Simulation summary

When PuSr3Ba3O8 in R-3m is calculated with r2SCAN meta-GGA, the electron effective mass m* is 2.70 m₀.
We ran r2SCAN+rVV10 on C14H13Cl2NO4 in P-1 and found that its E_form is -0.22 eV atom⁻¹.
We ran r2SCAN meta-GGA on In4Ag2Ba3 in C2/m and found that its absorption cross section per unit volume of a small sphere in water from 400 to 700 nm is 23 μm²/μm³ and its absorption cross section per unit volume of a small sphere in water from 700 to 1350 nm is 5.3 μm²/μm³.
We ran r2SCAN meta-GGA on GaPd3Mg2 in P-3m1 and found that its compression modulus is 124 GPa.
We ran r2SCAN+U on RbVF4·2H2O in C2/c and found that its size of the V NMR quadrupolar coupling CQ is 10.6 MHz, its highest V NQR frequency is 2.27 MHz, its EFG Vzz (O) is -12.3 ×10²¹ V/m², its EFG asymmetry parameter η at the O site is 0.71, its size of the O NMR quadrupolar coupling CQ is 7.59 MHz and its highest O NQR frequency is 2.11 MHz.
We ran r2SCAN+rVV10 on Ga4InTe7 in Pmn2_1 and found that its E(VB) − E(VB−1) in the spin channel of the valence-band maximum is 0.00 eV.
When BiCrCl6 in C2 is calculated with r2SCAN+U+rVV10, the density-of-states mass md* for holes is 8.2 m₀, the Nv at room temperature is 5.9e+20 per cm³ and the E(VB) − E(VB−1) in the spin channel of the valence-band maximum is 0.07 eV.
We ran r2SCAN+rVV10 on C15H14BrN2O3V in Pc and found that its formation energy relative to the convex hull is 231 meV atom⁻¹, its cohesive energy Ec is 5.07 eV atom⁻¹ and its density is 1.82 g cm⁻³.
We ran r2SCAN meta-GGA on SrAu2Ge in Cmcm and found that its EFG Vzz (Sr) is 4.52 ×10²¹ V/m², its EFG asymmetry parameter η at the Sr site is 0.92, its size of the Sr NMR quadrupolar coupling CQ is 33.3 MHz, its highest Sr NQR frequency is 5.15 MHz, its EFG Vzz (Ge) is 5.85 ×10²¹ V/m² and its EFG asymmetry parameter η at the Ge site is 0.65.
When CsNaFe2Br8 in P-1 is calculated with r2SCAN+U+rVV10 shifted to the HSE06 gap, the long-wavelength refractive index is 1.82, the high-frequency dielectric constant is 3.32, the refractive index at 589 nm is 1.92, the optical anisotropy Δn in the long-wavelength limit is 0.031, the birefringence at 589 nm is 0.041 and the V-number is 8.8.
We ran HSE06 hybrid DFT on terbium disulfide in P2_1/c (remark: 4f levels left out) and found that its computed minimum direct band gap is 1.87 eV.
We ran r2SCAN meta-GGA on RhTeS in P2_1/c and found that its average Rh Bader charge is 0.16 e, its average Te Bader charge is 0.29 e and its average S Bader charge is -0.46 e.